First-principles data

OFR2 run on Zr5Te6 (P-3m1) (remark: doubtful: it includes the strain energy of another functional's geometry) finished: heat of formation = -1.00 eV/atom
PET-OMat-S (machine-learned potential) run on Ni2Cu2Al3 (R3m), (11-20) surface, 6.7 Å film finished: E_surf = 1.37 J m⁻²
DFT (PBEsol) run on Ga5N2P2Sb(11-20) (R3m), 3.6 Å film finished: calculated VBM–CBM gap = 1.75 eV
DD-r2SCANH run on SrSbAsO6 (P312), neutral arsenic interstitial (As_i), 27-atom cell finished: calculated largest spacing between adjacent energy levels near the Fermi level = 3.117 eV, calculated electronic gap between occupied and empty levels = 3.117 eV, total spin moment ms of the cell = 1 Bohr magnetons, largest atomic spin magnetic moment = 0.157 Bohr magnetons
vdW-DF3-opt1 run on orthorhombic CdP2, substitutional magnesium impurity at the cadmium site (Mg_Cd), 1 in 8 finished: substitution energy E_sub = -0.90 eV
HSE06 hybrid DFT run on V3WCr (C2/m) finished: calculated VBM–CBM gap = 0.00 eV
revTPSS run on Cr3Si-type Mo3Pt finished: DOS near EF (about ±0.4 eV) = 1.003 states/eV per atom
DFT (PBEsol) run on HoTlS2 (R-3m) (remark: not the ground state) finished: volume per atom = 24.7 Å^3/atom
HSE06 hybrid DFT run on Nb2V2C3 (C2/m), (001) surface, 5.0 Å film finished: calculated VBM–CBM gap = 0.00 eV
DFT (PBEsol) run on Pt2Ge (I4/mmm), neutral germanium vacancy defect (Vac_Ge), 24-atom cell finished: DOS near EF (about ±0.4 eV) = 0.363 states/eV per atom
PET-OMAD-S (machine-learned potential) run on TiPd7 (I4/mmm) finished: c44 = 93.07 GPa, νH = 0.345, longitudinal sound speed in the polycrystalline material = 4.984 km/s, shear sound speed (polycrystalline) = 2.424 km/s, Debye temperature (elastic) = 332.5 K
HISS run on ordered CdS0.75Te0.25 (P-4m2), neutral cadmium vacancy defect (Vac_Cd) (next to 2 S and 2 Te), 32-atom cell (remark: doubtful: the moment doesn't fit the electron count, so bands are partly filled on this k-mesh) finished: calculated largest spacing between adjacent energy levels near the Fermi level = 1.509 eV, calculated electronic gap between occupied and empty levels = 0.000 eV, total spin moment ms of the cell = 1 Bohr magnetons, largest atomic spin magnetic moment = 0.270 Bohr magnetons